Crystal, System, Functional, Mean electron mass [electron masses]
cubic calcium difluoride, "[111] axis strained by +1%, remaining dimensions unchanged", WC, 0.55